Simulation summary

compound  space group  theory  ΔH_f [eV per atom]
ScAlTiO5  P4/nmm  r2SCAN  -3.2